crystal, symmetry, system, functional, calculated bandgap energy [eV]
monoclinic Ni2PtCoSi4, "Pm, #6", uniaxially strained by +2% along [100], r2SCAN, 0.00
tetragonal Pd2Pt5In, "I4/mmm, #139", -, r2SCAN, 0.00
monoclinic Al2Ga4N5P, "Cm, #8", -, mTASK, 1.02
cubic PbCdNaSb, "F-43m, #216", -, HISS+SOC, 0.00
rhombohedral Cu2AgNi3Sb2, "R3m, #160", -, r²SCAN+rVV10, 0.00
tetragonal AlAu6Ni, "P4/mmm, #123", -, PBEsol+DMFT, 0.00
monoclinic V2ZnO2F8, "C2/m, #12", external pressure of 1 GPa, HSE06, 5.13
tetragonal Ag4Mg2Eu, "I4/mmm, #139", -, HSE06, 0.00